Task: estimate the ωB97M-V//r2SCAN+rVV10 result for SiMe3Cl adsorbed on α-cristobalite SiO2(101) with 4.9 OCH3 per nm² (molecular adsorption, coverage 0.61 nm⁻²) (remark: not checked against measurements; distant slab atoms move, so it may depend on the cell's size).
Answer: adsorbate binding energy E_b (more negative = stronger binding) -0.45 eV

Q: What does hybrid DFT (HSE06) give for P on Si's site with added H near the interface of nitrided SiO2 on 4H-SiC(11-20) (depth 2.2 Å in 4H-SiC, interface 1) (remark: one site in one model; its depth differs with its charge; not checked against measurements)?
A: The detachment energy of hydrogen as a free atom, with the charge state staying at +1 is 0.68 eV, the H binding energy E_B w.r.t. the free atom in the p-type limit (E_F at the VBM of 4H-SiC, positive means bound) is 3.32 eV, the E_bind(H) (isolated-atom reference, exothermic positive, E_F at midgap of 4H-SiC) is 1.76 eV and the H binding energy E_b (free-atom reference, positive if bound, E_F at the 4H-SiC CBM) is 2.03 eV.